Computed values

Q: What does r²SCAN+U give for quadruple perovskite CaCu3Fe4O12 (space group Im-3, No. 204)?
A: The electric field gradient (EFG) Vzz at calcium nuclei is -0.30 ×10²¹ V/m², the Ca-site field-gradient asymmetry parameter is 0.00, the unsigned quadrupole coupling constant (QCC) of Ca is 0.300 MHz, the frequency of the uppermost Ca NQR line is 0.064 MHz, the electric field gradient (EFG) Vzz at copper nuclei is -13.0 ×10²¹ V/m² and the Cu-site field-gradient asymmetry parameter is 0.19.

Task: estimate the r2SCAN result for Ag2HfSn (space group P4/mmm).
Answer: imaginary part of the interband dielectric function at 3 eV 14 and imaginary part of the interband dielectric function at 5 eV 7.7

Q: What does r2SCAN give for B3C2La2 (space group Cmmm, No. 65)?
A: The λ at the reflectance dip is 570 nm and the reflectivity at the bottom of the spectral dip is 37 %.

Task: estimate the r²SCAN+rVV10 result for C6H10N3O6PZn (space group P-1).
Answer: ΔHf -0.77 eV/atom

Q: What does r2SCAN give for Hf2ZrGaN (hafnium zirconium gallium nitride) (space group Cmcm, No. 63)?
A: The DOS at the Fermi level is 0.49 per eV per atom.

Q: What does r2SCAN give for Sc3Zr (space group Pmm2)?
A: The electric field gradient (EFG) Vzz at zirconium nuclei is 5.32 ×10²¹ V/m², the Zr-site field-gradient asymmetry parameter is 0.66, the unsigned quadrupole coupling constant (QCC) of Zr is 22.6 MHz and the frequency of the uppermost Zr NQR line is 6.33 MHz.

Task: estimate the r²SCAN+rVV10 result for BaBi2F12 (space group P-1).
Answer: pressure coefficient of the band gap dE_g/dP -45.9 meV/GPa, calculated bandgap volume deformation potential αV 1.33 eV, calculated change in the smallest direct energy gap per unit volumetric strain 1.28 eV and incompressibility K 29.1 GPa

Experimentally, F2Mg5O8Si2 (P21/c) has a refractive index of 1.634 (chondrodite, at 589 nm, greatest principal value).
Task: estimate the r²SCAN shifted to the HSE06 gap result for F2Mg5O8Si2 (space group P21/c, No. 14).
Answer: index of refraction at 589 nm for light polarized 26° from the c-axis 1.58, refractive index n at 45° from [100] (λ = 589 nm) 1.58 and index of refraction along b at a wavelength of 589 nm 1.60

Task: estimate the r²SCAN+rVV10 result for Rb2LaPuSe4 (rubidium lanthanum plutonium selenide) (space group P2/m, No. 10).
Answer: average QTAIM atomic volume of Rb 28.9 Å3, average QTAIM atomic volume of La 22.3 Å3, average QTAIM atomic volume of Pu 22.3 Å3 and average QTAIM atomic volume of Se 39.8 Å3

Task: estimate the r2SCAN result for Ba2PdAu3Al4 intermetallic (space group P-4m2, No. 115).
Answer: plasma frequency ωp 4.18 eV, rms Fermi velocity ⟨v_F²⟩^(1/2) 5.26 ×10⁵ m/s, ρ0λ product 15.8 ×10⁻¹⁶ Ω m², lowest Drude plasma frequency 3.22 eV, maximum Drude plasma frequency 4.59 eV and product of resistivity and electron mean free path along the most favourable axis 12.9 ×10⁻¹⁶ Ω m²

Q: What does r2SCAN give for Nb3C2 (niobium carbide) (space group R-3c, No. 167)?
A: The bulk modulus is 267 GPa.

Task: estimate the r²SCAN+U result for Na2Mn2PdO6 (space group C2/m).
Answer: hull distance 64 meV/atom and density ρ 4.59 g/cm³